r²SCAN+rVV10 run on CuCl2(001), top Cu atom (originally bonded to 4 Cl) carrying 2 PMe3, 1.67 nm² cell (remark: a lower magnetic state may exist; a state may be metastable; a structure isn't fully relaxed; another spin state is close in energy; includes a change of distant moments; its electronic state is in doubt) finished: Bader charge of the Cu atom = 0.70 e, total Bader charge of the ligands = 0.78 e, outward displacement of the Cu atom = 2.72 Å, length of the Cu atom's shortest bond to the surface = 2.32 Å, number of the Cu atom's remaining bonds to the surface = 3
r²SCAN+rVV10//rev-vdW-DF2 run on the reaction (Cp)* → cyclo[CCHCHCHCH]* + H* on Rh(111) precovered with 9.9 O per nm², 1.01 nm² cell (remark: the same calculation in rev-vdW-DF2 missed its lab check on clean surfaces' barriers; the layer rearranges into a higher form than its reference, and a lower one may exist; the search may have missed a lower arrangement of the layer; the slab's lower magnetic state isn't used) finished: activation barrier from the adsorbed reactant = 1.69 eV, reverse activation barrier from the separately adsorbed products = 0.37 eV, energy of the transition state less that on the clean surface, both relative to the gas = 1.75 eV
transition-state theory on rev-vdW-DF2//r²SCAN+rVV10 run on otherwise hydrogen-covered silicon (110) surface, reaction Sb(CH3)3(g) → Sb(CH3)2* + CH3* (dissociative adsorption) at two bonded surface atoms (bare Si and bare Si), 1.25 nm² cell (remark: r2SCAN+rVV10 missed its lab check on barriers) finished: log10 of the rate constant of crossing the barrier in s⁻¹ (from the adsorbed state, 400 °C) = 2.2, log10 of the rate constant of crossing the barrier in s⁻¹ (from the adsorbed state, 600 °C) = 5.1, log10 of the rate constant of crossing the barrier in s⁻¹ (from the adsorbed state, 800 °C) = 7.0, log10 of the rate constant of crossing the barrier in s⁻¹ (from the adsorbed state, 1000 °C) = 8.3
RPBE//rev-vdW-DF2 run on the reaction BH3* + Cl* → BH2* + HCl* on Ru(0001) (remark: no saddle, and the path may rise further; the top lies below the separated reactants or products) finished: energy of the proposed path's top above the separately adsorbed reactants = 1.86 eV